Computed values

bare Mo(110) slab, surface Mo atom (bonded to 10 Mo, and to 2 C and Ni of the adsorbate; 0.1 Å above the adsorbate-free surface's top heavy atom; one of 2 alike) beside reacted NiCp2 (split into C10H9Ni (on Mo) and H (on Mo)), surface coverage 0.89 nm⁻² by RPBE ΔSCF on r2SCAN+rVV10 geometries (remark: its lab check passed, but had no case like this; other products may be lower) -> Mo 3d5/2 binding energy (referenced to the Fermi level, calibrated to one measured line) 227.69 eV, binding energy offset of the molybdenum 3d5/2 photoemission peak from the substrate's own peak -0.20 eV
α-cristobalite SiO2 (101) with silanol number αOH = 4.9 nm⁻² (single silanols), Mo atom (in C4H13MoN2O; bonded to 2 N and O, and to O of the surface) of the adsorbed product of the step O-Mo(NMe2)3* + H2O → O-Mo(NMe2)2(OH)* + HNMe2 (earlier: Mo(NMe2)4 binds at O-H and loses NMe2 as HNMe2), surface coverage 0.61 nm⁻² by PBEsol ΔSCF on r2SCAN+rVV10 geometries (remark: its lab check passed, but had no case like this; not fully relaxed in its magnetic state; its calibration, in a metal, may not carry over; the product may have lower forms; less sure for a transition metal in a compound) -> binding energy Eb of the molybdenum 3d5/2 level with respect to the vacuum level of the surface without adsorbates (calibrated to one measured line) 234.77 eV